DFT results

ThZr3Te (I4/mmm) by r²SCAN+rVV10 => density 8.28 g/cm³, cohesive energy 5.84 eV/atom, states at Fermi level 0.85 per eV per atom
Y2SiI (P-3m1), (0001) slab by r2SCAN meta-GGA => surface energy 0.44 J/m²